First-principles data

| formula | system | method | remark | std dev of initial-state ΔBE(In 1s) over atomic sites [eV] | lowest In 1s binding energy relative to the mean over In atoms (initial state) [eV] | maximum initial-state In 1s CLS (site BE minus the atoms' mean BE) [eV] |
|---|---|---|---|---|---|---|
| non-crystalline In–Ga–Zn oxide with [In]:[Ga]:[Zn] = 10:1:1 | 60 In atoms, defect-free quenched configuration #3 | DFT-r2SCAN | not checked against measurements; a learned potential made the glass | 0.27 | -0.79 | 0.64 |
| glassy InGaZnO4 | 24 In atoms, defect-free quenched configuration #6 | DFT-r2SCAN | not checked against measurements; a learned potential made the glass | 0.35 | -0.65 | 0.82 |